According to r2SCAN, CrVCaB6 in Imm2, orthorhombic has a density of states within about 0.2 eV of the Fermi level of 0.374 states/eV per atom.
At the PBEsol level, Al2PtNi in P4/mmm, tetragonal ([100], [001] shear strain component = +4.5%) shows a density of states within about 0.2 eV of the Fermi level of 0.415 states/eV per atom, a mean Fermi velocity of 6.587 10⁵ m/s, an energy relative to the unstrained cell of 9.118 meV/atom and a shear stress of 4.987 GPa.